Within PBEsol, a (111)-oriented film of TaH2 (about 10 Å thick, with nitrogen in place of the outermost hydrogen) is found to have a z_max − z_min of the atomic positions of 9.607 Å and a substituent–host nearest-neighbor distance in the film of 2.018 Å.
Within HSE06, a V_Se× center (3-fold site) in a sheet of ScSe2 (36-atom supercell) is found to have a z_max − z_min of the atomic positions of 4.096 Å, an average outward movement of the atoms coordinating the defect site of 0.480 Å and a largest host-atom relaxation distance of 1.075 Å.
Within PBEsol, a Se_In× center in a sheet of InSb2Se (36-atom supercell) is found to have a z_max − z_min of the atomic positions of 5.441 Å, an average outward movement of the atoms coordinating the defect site of 0.246 Å and a largest host-atom relaxation distance of 0.248 Å.
A V_Hf× center in a sheet of Hf2ZrS2Se4 (27-atom supercell) was studied in r2SCAN, where its z_max − z_min of the atomic positions equals 3.575 Å.